compound	space group	case	method	result	experiment
HfTiW4	F-43m	(311) surface	DFT (PBEsol)	surface energy 3.20 J/m2	-
Rh<sub>2</sub>Th<sub>5</sub>	C2/c	-	DFT (r2SCAN)	bulk modulus B 69 GPa	-
AsInTeZn	R3m	-	G0W0 with spin-orbit coupling	computed energy gap 0.94 eV	-
B<sub>2</sub>Co<sub>3</sub>Y	P6/mmm	double counting: fixed, kelvin: 600	r2SCAN+DMFT at 600 K with a fixed double counting, paramagnetic	paramagnetic DMFT band gap 0.0 eV	B2Co3Y (P6/mmm): band gap 0 eV (a metal, no gap)
AgCdInS<sub>3</sub>	C222	(001) slab	r2SCAN+rVV10	valence band maximum below the vacuum level 5.70 eV	-
Ga<sub>3</sub>Hf<sub>2</sub>Ni	Cm	(010) slab, NM calculation	DFT (r2SCAN)	E<sub>vac</sub> − E<sub>F</sub> 4.46 eV	-
InScTe<sub>3</sub>	Fddd	-	hybrid DFT (HSE06)	computed direct band gap 0.55 eV; computed band gap with SOC 0.00 eV	-
Sc6Pt5Ag	Immm	-	DFT (r2SCAN)	bulk modulus B 139 GPa	-
Ba<sub>4</sub>O<sub>15</sub>Sn<sub>5</sub>Sr	P4/mmm	-	DFT (r2SCAN)	mass per unit volume 6.99 g/cc; energy relative to competing phases 8 meV atom⁻¹; cohesive energy of the solid 5.18 eV/atom	-
GaMn<sub>2</sub>Pt<sub>5</sub>	Pbam	-	DFT (r2SCAN)	volume 14.8 Å³/atom	-
SeTeZn<sub>2</sub>	P-4m2	-	G₀W₀@r2SCAN (with r2SCAN's spin-orbit coupling added)	computed lowest direct energy gap at the G0W0 level including spin–orbit interaction 2.06 eV; computed energy difference between the lowest direct and fundamental quasiparticle gaps (G₀W₀ including spin–orbit coupling) 0.00 eV	-
GdGa4	Imma	-	DFT (r2SCAN)	volume 18.9 Å³/atom	-